carbon (C) (Fd-3m), complex of a substitutional N atom and a substitutional Al atom (N_C–Al_C), charge -2, Cs symmetry, local vibrational mode: the only one by RPBE at r²SCAN's lattice -> harmonic wavenumber (96-site cell, one k-point) 1516 cm-1
uncovered (111) face of aluminum, surface Al atom (bonded to 8 Al, and to O of the adsorbate; level with the adsorbate-free surface's top heavy atom; one of 2 alike) beside reacted dicobalt hexacarbonyl tert-butylacetylene (rearranged), at a coverage of 0.91/nm² by r²SCAN ΔSCF on r²SCAN+rVV10 geometries (remark: its lab check passed, but had no case like this; other products may be lower) -> core-level Al 2p3/2 binding energy (from the Fermi level, calibrated to one measured line) 73.09 eV, core-level Al 2p3/2 binding-energy shift (relative to the substrate's own line) 0.44 eV, initial-state part of the Al 2p3/2 shift (relative to the substrate's own line) 0.35 eV, final-state (screening) part of the Al 2p3/2 shift (relative to the substrate's own line) 0.09 eV
a-In–Ga–Zn–O with cation ratio In:Ga:Zn = 1:3:2, Ga atom (bonded to 4 O; 3.54 Å from the defect) at an O vacancy (charge +2; the missing O was bonded to 1 In, 1 Ga and 2 Zn; nearest metals Ga at 2.0 Å, Zn at 2.1 Å, Zn at 2.5 Å, In at 2.7 Å and Ga at 3.5 Å) by LAK on r²SCAN geometries (remark: such values missed their lab check; a learned potential made the glass; includes a lasting rearrangement of the glass) -> quadrupole coupling C_Q of ⁷¹Ga -16.3 MHz
zinc blende carborundum, Cu incorporated on the Si sublattice (Cu_Si), 3C polytype, charge 0, spin 3/2, about Td symmetry, nucleus: Si with 4 C at 1.88 to 1.89 Å, 6.17 Å from the atom with the most spin, mean of 12 alike by HSE06 (remark: the isotropic part lacks core polarization) -> principal ²⁹Si hyperfine value (smallest in size) -0.02 MHz, principal ²⁹Si hyperfine value (middle in size) 0.04 MHz, principal ²⁹Si hyperfine value (largest in size) -0.82 MHz